Within WC, the (10-10) facet of PdNiCu2 (R-3m, #166) (film 6.0 angstroms in thickness) is found to have a density of states within about 0.2 eV of the Fermi level of 0.962 states/eV per atom, a spin polarisation near the Fermi level of -44.69 % and a largest spin moment on one atom of 0.645 μB. Within HSE06 hybrid DFT, a (001) surface slab of TiCo (thickness ~8 Å, Ni replacing the outermost Co atoms) is found to have a density of states within about 0.2 eV of the Fermi level of 0.546 states/eV per atom. The (11-20) facet of Mn2AuC (R-3m, #166) (film 8.6 angstroms in thickness) was studied in r2SCAN meta-GGA, where its density of states within about 0.2 eV of the Fermi level equals 0.476 states/eV per atom, its spin polarisation near the Fermi level equals -19.11 % and its largest spin moment on one atom equals 3.403 μB. The (001) surface of Zr2AuC (Cmcm) (7.0 Å film) was studied in HSE06 hybrid DFT, where its density of states within about 0.2 eV of the Fermi level equals 0.713 states/eV per atom. Within HSE06 hybrid DFT, the (110) facet of Ta3V2C5 (I4/mmm, #139) (film 4.3 angstroms in thickness) is found to have a density of states within about 0.2 eV of the Fermi level of 0.298 states/eV per atom. A (110) surface slab of AuZn2Ga (thickness ~7 Å, Ni replacing the outermost Au atoms) was studied in GGA-PBEsol (remark: doubtful), where its density of states within about 0.2 eV of the Fermi level equals 0.457 states/eV per atom. Within r²SCAN-L, a (10-11) film of Fr2BiF6 (about 8 Å thick (on the ordered crystal's own axes), with Br for the outermost F) is found to have a density of states within about 0.2 eV of the Fermi level of 0.238 states/eV per atom. Within DFT-LDA, the (100) facet of Pd2GeSi (P21, #4) (film 14.8 angstroms in thickness) is found to have a density of states within about 0.2 eV of the Fermi level of 0.350 states/eV per atom.